Calculated properties

According to r²SCAN+rVV10, a single W adatom on Mo(110) with Sn in a quarter of its top layer (remark: the added element's arrangement is assumed) has an energy change on exchange with a surface atom of -2.075 eV.